Simulation summary

T-phase (P42/nmc) HfO2 (112) film with 8 layers of metal ions and vacuum on both sides, indexed on a 3.6 × 3.6 × 5.2 Å cell, in-plane lattice relaxed, with areas as cut, bare | PBEsol on r2SCAN+rVV10 geometries (remark: not checked against measurements; the film left that phase as it relaxed, and what it became depends on the search) | excess energy per surface area (mean of both faces, relative to the crystal): 1.170 J/m² | energy relative to the bulk monoclinic (P21/c) phase: 466.7 meV per cation | magnitude of the difference between its faces' vacuum levels: 0.01 eV
a free-standing (111) film of 2 cation layers cut from polar orthorhombic (Pca21) Hf0.5Zr0.5O2, polar axis c, Hf and Zr in alternate planes, bare | LDA on r2SCAN+rVV10 geometries (remark: not checked against measurements; includes the effect of the field from its faces' net charge) | excess energy per surface area (mean of both faces, relative to the crystal): 1.474 J/m² | energy relative to the bulk monoclinic (P21/c) phase: 1087.5 meV per cation